DFT results

* Al2Ge2O7 in C2/m: HSE06 mass per unit volume 4.411 g/cm^3, ⟨d_NN⟩ 1.764 Å, a 5.963 Å, lattice parameter b 8.286 Å, c 4.851 Å, conventional unit-cell parameter β 102.2 °
* ZnHfN2 in I-42d: r2SCAN mass per unit volume 8.407 g/cm^3, ⟨d_NN⟩ 2.053 Å, a 4.700 Å, c 9.724 Å, shortest Zn–X distance (X any atom) 2.071 Å
* Cu2CdSiSe2Te2 in C2: r2SCAN mass per unit volume 5.629 g/cm^3, ⟨d_NN⟩ 2.448 Å, a 12.72 Å, lattice parameter b 5.951 Å, c 5.930 Å, conventional unit-cell parameter β 116.5 °
* SrCd2Sn2 in I4/mmm: PBEsol mass per unit volume 6.616 g/cm^3, ⟨d_NN⟩ 3.022 Å, a 4.707 Å, c 12.46 Å, average distance from the Sn site to its 5 nearest neighbors 2.888 Å